tetragonal CdHg2ZnS4 [I-42m], substitutional Ga on the Zn site, substitution level 1/4; PET-OMat-S (machine-learned potential); energy of substitution: 0.17 eV
orthorhombic LaTaO4 [Cmc2_1], substitutional Au on the Ta site, substitution level 1/4; vdW-DF3-opt1; energy of substitution: 11.30 eV
monoclinic LaRhSn2 [C2/m], substitutional Ba on the La site (14-fold site), substitution level 1/8; r²SCAN; energy of substitution: 0.73 eV
triclinic CaGe2O5, substitutional Zn on the Ge site (site 3 of 3), substitution level 1/8; r2SCAN+D3(BJ) (remark: doubtful: it includes the strain energy of another functional's geometry); energy of substitution: 4.72 eV
cubic Fe2Al3Si [Fd-3m], substitutional Ga on the Al site, substitution level 1/12; PET-OMat-S (machine-learned potential); energy of substitution: 0.46 eV
B11 TiAu [P4/nmm], Pd substituting for Ti, 1 in 16; r²SCAN; energy of substitution: 0.96 eV
hexagonal Ca5Ir3O12 [P-62m], substitutional H on the O site (5-fold site), substitution level 1/24; HSE; energy of substitution: 1.82 eV
wolframite-type ScNbO4, substitutional Mo on the Nb site, substitution level 1/4; HSE (remark: doubtful: it includes the strain energy of another functional's geometry); energy of substitution: 3.47 eV
TaPd2 [Immm], Cu substituting for Pd, 1 in 18; HSE (remark: doubtful: the cells may differ in a second way, such as a distortion that only some of them made, so their differences needn't come from the stated change); energy of substitution: 0.93 eV
rhombohedral Ta3Mo2 [R-3m], substitutional Ti on the Ta site (next to 7 Mo and 7 Ta), substitution level 1/21; GGA-PBEsol; energy of substitution: 0.15 eV
BaBi4O6Cl2 [I4/mmm], S substituting for Cl, 1 in 4; r2SCAN+D3(BJ); energy of substitution: 1.75 eV
Cr2Se2ClI [Pmm2], Br substituting for I, 1 in 4; HSE (remark: doubtful: it includes the strain energy of another functional's geometry); energy of substitution: -0.58 eV
Sc4C2Bi [R-3m], Pb substituting for Bi, 1 in 4; HSE; energy of substitution: 0.07 eV
orthorhombic CuAlSTe [I2_12_12_1], substitutional Co on the Al site, substitution level 1/8; DFT-LDA (remark: doubtful: it includes the strain energy of another functional's geometry); energy of substitution: 2.57 eV
C14 TiZn2 [P6_3/mmc], substitutional Ga on the Zn site (12-fold site), substitution level 1/24; PET-OMat-S (machine-learned potential); energy of substitution: -0.38 eV
wolframite-type ScTaO4 [P2/c], substitutional Hf on the Sc site, substitution level 1/4; MACE-MPA-0 (machine-learned potential); energy of substitution: 0.01 eV